Calculated properties

TM gives orthorhombic LuGaO₃(001) (10.3 Å slab) an ionization potential of 6.22 eV.
BLYP gives Sc₈InS₄(101) (space group No. 87) (3.4 Å slab) (remark: doubtful: it includes the strain energy of another functional's geometry) a surface formation energy of 0.91 J/m^2.
r2SCAN+SOC predicts that a lanthanum dopant on an yttrium site in Y₂PtCu₄Ga₃ (space group No. 115) (1 out of 8) has a density of states N(E) averaged over approximately EF ± 0.4 eV of 0.498 states/eV per atom.
rMS-RPBEl predicts that AgAlSSe (space group No. 9) has a directional harmonic mean hole mass ⟨1/mh*⟩⁻¹ of 0.637 m0.
r2SCAN predicts that neutral antisite titanium on the nickel sublattice in TiCo₂Ni (space group No. 123) (supercell of 32 atoms) (remark: doubtful) has a density of states N(E) averaged over approximately EF ± 0.4 eV of 0.684 states/eV per atom, a spin polarisation in the vicinity of the Fermi level of -51.38 %, a total spin moment per cell of 13.12 μ_B and a highest spin magnetic moment among all atomic sites of 1.273 μ_B.
WC predicts that Sr4Zn (space group I4/m) has a computed band-gap energy of 0.00 eV.
MS1 gives a neutral vacant platinum site (site 3 of 5) in Pt₁₂Pd₃Ga (space group No. 123) (supercell of 32 atoms) a density of states N(E) averaged over approximately EF ± 0.4 eV of 1.216 states/eV per atom.
HSE12 predicts that the (110) surface of CdZnTe2 (space group Pmc21) (11.5 Å film) has a computed band-gap energy of 2.48 eV.
EAM (force field) gives FeCo₃Pd₃(100) (space group No. 44) (6.6 Å slab) a surface formation energy of 1.94 J/m^2.
PBEsol predicts that a manganese dopant on a ruthenium site (8-fold site) in Y₃Ru₃Zn₈ (space group No. 12) (1 out of 6) has a density of states N(E) averaged over approximately EF ± 0.4 eV of 0.628 states/eV per atom, a spin polarisation in the vicinity of the Fermi level of 0.74 %, a total spin moment per cell of 1.691 μ_B and a highest spin magnetic moment among all atomic sites of 2.415 μ_B.
rVV10 gives a 2D sheet of hexagonal ditungsten trinitride (N = 2 layers) a density of states N(E) averaged over approximately EF ± 0.2 eV of 0.403 states/eV per atom.
RPA@r2SCAN predicts that Nb3WC4 (space group Fmm2) has an E_form of -0.20 eV per atom.
HSE06 predicts that a neutral vacant sulfur site in Sc₄As₃S (space group No. 65) (32-atom supercell, referenced to the pure elements) (remark: doubtful: it includes the strain energy of another functional's geometry) has a defect formation energy of 4.62 eV.
rVV10 gives the neutral fluorine interstitial in ordered W₀.₅Mo₀.₅Se₂ (space group No. 187) (24-atom supercell, referenced to the pure elements) a defect formation energy of -0.19 eV.
r2SCAN+D3(BJ)+SOC predicts that the (11-20) surface of Cd3Zn2S2Te3 (space group R3m) (6.4 Å film) (remark: doubtful: it includes the strain energy of another functional's geometry) has a surface formation energy of 0.37 J/m^2.
HSE06 gives a (11-20) slab of LaAuAs (around 9 Å in thickness, indices relative to the ordered structure's axes) a computed band-gap energy of 0.00 eV.
LDA predicts that Ti₂ZnGe₃(010) (space group No. 38) (9.1 Å slab) has a workfunction of 4.63 eV.
LAK gives strontium stannate (SrSnO₃) (space group No. 74) a strong-absorption edge at α = 10 × 10⁴ cm⁻¹ of 4.306 eV, an optical reflectivity at a wavelength of 589 nm of 10.60 %, a n(589 nm) of 1.965, an absorption index k at 589 nm of 0.000, a n(193 nm) of 2.236 and an absorption index k at 193 nm of 0.296.
PBEsol predicts that Bi substituting for P in EuAgP (space group P63/mmc) (1 in 8) has a density of states N(E) averaged over approximately EF ± 0.4 eV of 2.265 states/eV per atom, a spin polarisation in the vicinity of the Fermi level of 97.15 %, a total spin moment per cell of 56 μ_B and a highest spin magnetic moment among all atomic sites of 6.824 μ_B.
r2SCAN predicts that the neutral boron interstitial in HfTi₂AlN (space group No. 63) (supercell of 30 atoms) has a largest displacement of a host atom of 0.129 angstrom.
r2SCAN+SOC predicts that a neutral Ti-on-Te antisite in Ti4BTe2 (space group I4/m) (28-atom cell, from the pure elements) (remark: doubtful: it includes the strain energy of another functional's geometry) has a defect formation energy of 2.76 eV.
rVV10 gives Cl substituting for S (site 5 of 6) in W2MoS6 (space group P1) (1 in 24) a ΔE_sub of 1.18 eV.
r2SCAN predicts that Ga2TeSe (space group P63mc) has a directional harmonic mean hole mass ⟨1/mh*⟩⁻¹ of 0.321 m0.
r2SCAN predicts that FrRbCu₂Te₂ (space group No. 8) has a unit cell dimension a of 14.49 angstrom, a b lattice parameter of 4.380 angstrom, a length of lattice vector c of 6.780 angstrom, a volumetric mass density of 5.476 g/cm3, an average nearest-neighbor distance of 2.844 angstrom and an angle β between the conventional lattice vectors a and c of 103.3 deg.